Calculated properties

| compound | method | Sc-Si distance (new bond in the first product) [Å] | Sc-Si Mayer bond order (new bond in the first product) | Hirshfeld charge on the Sc in the first product [e] | H-Cl distance (new bond in the second product) [Å] | H-Cl Mayer bond order (new bond in the second product) |
|---|---|---|---|---|---|---|
| gas-phase silylation reaction ScCl3 + SiHCl3 → Sc(SiCl3)Cl2 + HCl | ωB97X-D3(BJ) | 2.62 | 0.70 | 0.49 | 1.28 | 0.99 |